DFT results

Compound	Space group	Method	Result
CaLa2Rh	R-3m	r2SCAN meta-GGA	calcium 3d density of states at the Fermi energy per eV per calcium atom 0.64; lanthanum 5d density of states at the Fermi energy per eV per lanthanum atom 0.98; lanthanum 4f density of states at the Fermi energy per eV per lanthanum atom 0.083; rhodium 4d density of states at the Fermi energy per eV per rhodium atom 0.12
V5W6Mo	Immm, #71	r2SCAN meta-GGA	vanadium 3d density of states at the Fermi energy per eV per vanadium atom 0.58; tungsten 5d density of states at the Fermi energy per eV per tungsten atom 0.39; molybdenum 4d density of states at the Fermi energy per eV per molybdenum atom 0.27
EuAg4In8	I4/mmm, #139	r2SCAN meta-GGA	europium 5d density of states at the Fermi energy per eV per europium atom 0.35; europium 4f density of states at the Fermi energy per eV per europium atom 0.26; silver 4d density of states at the Fermi energy per eV per silver atom 0.047; indium 5s density of states at the Fermi energy per eV per indium atom 0.11; indium 5p density of states at the Fermi energy per eV per indium atom 0.24
Hf3ZrNi2	Fmm2	r2SCAN meta-GGA	hafnium 5d density of states at the Fermi energy per eV per hafnium atom 0.80; zirconium 4d density of states at the Fermi energy per eV per zirconium atom 0.72; nickel 3d density of states at the Fermi energy per eV per nickel atom 0.31
Y2MgPd2	Immm	r2SCAN meta-GGA	yttrium 4d density of states at the Fermi energy per eV per yttrium atom 0.91; palladium 4d density of states at the Fermi energy per eV per palladium atom 0.14
ordered Ba0.5Ca0.5GaSi	P6_3/mmc, #194	r2SCAN meta-GGA	barium 5d density of states at the Fermi energy per eV per barium atom 0.95; calcium 3d density of states at the Fermi energy per eV per calcium atom 0.51; gallium 4s density of states at the Fermi energy per eV per gallium atom 0.029; gallium 4p density of states at the Fermi energy per eV per gallium atom 0.34; silicon 3p density of states at the Fermi energy per eV per silicon atom 0.18
Hf3Re2Tl	P4/mmm, #123	r2SCAN meta-GGA	hafnium 5d density of states at the Fermi energy per eV per hafnium atom 0.43; rhenium 5d density of states at the Fermi energy per eV per rhenium atom 0.30; thallium 6s density of states at the Fermi energy per eV per thallium atom 0.011; thallium 6p density of states at the Fermi energy per eV per thallium atom 0.25
LaPd2ZnAl	P4/nmm	r2SCAN meta-GGA	lanthanum 5d density of states at the Fermi energy per eV per lanthanum atom 1.06; lanthanum 4f density of states at the Fermi energy per eV per lanthanum atom 0.10; palladium 4d density of states at the Fermi energy per eV per palladium atom 0.19; zinc 3d density of states at the Fermi energy per eV per zinc atom 0.007; aluminum 3p density of states at the Fermi energy per eV per aluminum atom 0.58
FeVTe4	Pmn2_1, #31	r2SCAN+rVV10	iron 3d density of states at the Fermi energy per eV per iron atom 0.42; vanadium 3d density of states at the Fermi energy per eV per vanadium atom 0.69; tellurium 5s density of states at the Fermi energy per eV per tellurium atom 0.007; tellurium 5p density of states at the Fermi energy per eV per tellurium atom 0.27
La2RhCu3	Pmm2, #25	r2SCAN meta-GGA	lanthanum 5d density of states at the Fermi energy per eV per lanthanum atom 0.96; lanthanum 4f density of states at the Fermi energy per eV per lanthanum atom 0.083; rhodium 4d density of states at the Fermi energy per eV per rhodium atom 0.40; copper 3d density of states at the Fermi energy per eV per copper atom 0.096
Mg2Ag5Sn	I4/mmm, #139	r2SCAN meta-GGA	silver 4d density of states at the Fermi energy per eV per silver atom 0.035; tin 5s density of states at the Fermi energy per eV per tin atom 0.099; tin 5p density of states at the Fermi energy per eV per tin atom 0.42
Ba3SrGa3	P6_3/mmc, #194	r2SCAN meta-GGA	barium 5d density of states at the Fermi energy per eV per barium atom 0.68; strontium 4d density of states at the Fermi energy per eV per strontium atom 0.33; gallium 4s density of states at the Fermi energy per eV per gallium atom 0.013; gallium 4p density of states at the Fermi energy per eV per gallium atom 0.41
La10Ge3Te3	P-62m, #189	r2SCAN meta-GGA	lanthanum 5d density of states at the Fermi energy per eV per lanthanum atom 0.87; lanthanum 4f density of states at the Fermi energy per eV per lanthanum atom 0.082; germanium 4s density of states at the Fermi energy per eV per germanium atom 0.006; germanium 4p density of states at the Fermi energy per eV per germanium atom 0.14; tellurium 5s density of states at the Fermi energy per eV per tellurium atom 0.007; tellurium 5p density of states at the Fermi energy per eV per tellurium atom 0.057
V4Cr3Fe	P4/mmm, #123	r2SCAN meta-GGA	vanadium 3d density of states at the Fermi energy per eV per vanadium atom 0.60; chromium 3d density of states at the Fermi energy per eV per chromium atom 0.42; iron 3d density of states at the Fermi energy per eV per iron atom 0.39
LaMg2PtSn	I4mm, #107	r2SCAN meta-GGA	lanthanum 5d density of states at the Fermi energy per eV per lanthanum atom 0.66; lanthanum 4f density of states at the Fermi energy per eV per lanthanum atom 0.077; platinum 5d density of states at the Fermi energy per eV per platinum atom 0.18; tin 5s density of states at the Fermi energy per eV per tin atom 0.027; tin 5p density of states at the Fermi energy per eV per tin atom 0.48
Ca8AgN4	I4/m	r2SCAN meta-GGA	silver 4d density of states at the Fermi energy per eV per silver atom 0.014; calcium 3d density of states at the Fermi energy per eV per calcium atom 0.18; nitrogen 2p density of states at the Fermi energy per eV per nitrogen atom 0.086
Ni2InAs	Pbcm, #57	r2SCAN meta-GGA	nickel 3d density of states at the Fermi energy per eV per nickel atom 0.63; indium 5s density of states at the Fermi energy per eV per indium atom 0.062; indium 5p density of states at the Fermi energy per eV per indium atom 0.35; arsenic 4s density of states at the Fermi energy per eV per arsenic atom 0.048; arsenic 4p density of states at the Fermi energy per eV per arsenic atom 0.41
Nb4C3P	P6_3/mmc, #194	r2SCAN meta-GGA	niobium 4d density of states at the Fermi energy per eV per niobium atom 0.39; carbon 2p density of states at the Fermi energy per eV per carbon atom 0.067; phosphorus 3p density of states at the Fermi energy per eV per phosphorus atom 0.10
Sc2Mg2Ag	I4/mmm, #139	r2SCAN meta-GGA	scandium 3d density of states at the Fermi energy per eV per scandium atom 1.21; silver 4d density of states at the Fermi energy per eV per silver atom 0.083
IrVTe4	Cm, #8	r2SCAN+rVV10	iridium 5d density of states at the Fermi energy per eV per iridium atom 0.25; vanadium 3d density of states at the Fermi energy per eV per vanadium atom 1.16; tellurium 5s density of states at the Fermi energy per eV per tellurium atom 0.009; tellurium 5p density of states at the Fermi energy per eV per tellurium atom 0.34
Y5PSe5	C2/m	r2SCAN+rVV10	yttrium 4d density of states at the Fermi energy per eV per yttrium atom 0.53; phosphorus 3p density of states at the Fermi energy per eV per phosphorus atom 0.057; selenium 4p density of states at the Fermi energy per eV per selenium atom 0.054
SrFeC	P4/nmm, #129	r2SCAN+rVV10	strontium 4d density of states at the Fermi energy per eV per strontium atom 0.17; iron 3d density of states at the Fermi energy per eV per iron atom 0.47; carbon 2p density of states at the Fermi energy per eV per carbon atom 0.079
TiFeCuGa	F-43m, #216	r2SCAN meta-GGA	titanium 3d density of states at the Fermi energy per eV per titanium atom 1.11; iron 3d density of states at the Fermi energy per eV per iron atom 0.48; copper 3d density of states at the Fermi energy per eV per copper atom 0.21; gallium 4s density of states at the Fermi energy per eV per gallium atom 0.013; gallium 4p density of states at the Fermi energy per eV per gallium atom 0.27
Mn2Co2GaGe	Pmc21	r2SCAN meta-GGA	manganese 3d density of states at the Fermi energy per eV per manganese atom 0.30; cobalt 3d density of states at the Fermi energy per eV per cobalt atom 0.71; gallium 4s density of states at the Fermi energy per eV per gallium atom 0.030; gallium 4p density of states at the Fermi energy per eV per gallium atom 0.24; germanium 4s density of states at the Fermi energy per eV per germanium atom 0.036; germanium 4p density of states at the Fermi energy per eV per germanium atom 0.22